Calculated properties

| crystal | space group | system | theory | remark | equilibrium activation energy of diffusion as an interstitial, from its most stable site (Mo-rich) [eV] | equilibrium activation energy of diffusion as an interstitial, from its most stable site (Si-rich) [eV] |
|---|---|---|---|---|---|---|
| MoSi2 | I4/mmm | dissolved Ni, rich limits set by the pure elements or spontaneous vacancies, ignoring other compounds | RPBE on r²SCAN geometries | not checked against measurements; may not be converged with the cell's size; this route is in doubt | 4.38 | 4.46 |